DFT results

monoclinic LaNbO4, -1.6% uniaxial deformation along [001]
functional: r2SCAN meta-GGA
static dielectric constant: 23.8
lab value: unstrained LaNbO4 (C2/c): static permittivity = 19.3 (microwave dielectric ceramic)

sphalerite-type CdTe, +3% uniaxial deformation along [110]
functional: DFT (PBEsol)
remark: doubtful
static dielectric constant: 12.2
lab value: unstrained CdTe (zincblende, F-43m): static permittivity = 10.2 (300 K)